DFT results

1. WTa3Te8 [P-6m2], external pressure of 2 GPa: optB88-vdW electronic DOS in a window of about ±0.4 eV centered on the Fermi energy 0.576 states/eV per atom